DFT results

Crystal  Symmetry  System  Theory  Remark  Result
CaCo2SiP  I4mm  -  SCAN  -  DOS within ~0.4 eV of E_F 0.539 states/eV per atom
Al4Pt2Ru(11-20)  R-3m  film thickness 10.5 Å  DFT-r2SCAN  -  theoretical electronic band gap 0.0 eV
Cl6MgRbRh(11-20)  P312  film thickness 6.2 Å  DFT-HSE06  -  ionisation energy 8.0 eV
Ag3Bi4LiO8Se4Zr2  C222  -  DFT-PBEsol  -  mean atomic volume 16 Å³/atom
SSe2Y2  Cmcm  Sb-for-S substitution (SbS), site fraction 1/6  DFT-HSE06  doubtful  total magnetization of the cell 0.000 μ_B; maximum local spin moment 0.000 μ_B
CaGeO6Se(11-20)  P312  film thickness 9.8 Å  DFT-PBEsol  -  surface formation energy 1.0 J m⁻²
MgO3Pt(11-20)  R3c  film thickness 5.2 Å  DFT-r2SCAN  -  E_vac − E_CBM 6.1 eV
ordered Ba0.5Ca0.5TaO3  P4/mmm  neutral Ta-site vacancy (VTa), 40-site supercell, all Δμ = 0 relative to the elemental phases  r2SCAN+D3(BJ)+SOC  -  formation energy E_f -0.7 eV